Simulation summary

Calculations on a (110)-oriented surface of Ce₃Ni₃Sb₄ [I4̄3d] with r²SCAN+rVV10 yield an adsorption energy of whole NH3 in the try's functional of -1.18 eV.